Task: estimate the LDA result for Bi2Sb2S3Te3 (space group R-3m).
Answer: calculated VBM–CBM gap 0.00 eV